Zn8Ge7SiTe8O48 (P312)
functional: r2SCANh
formation enthalpy: -1.48 eV per atom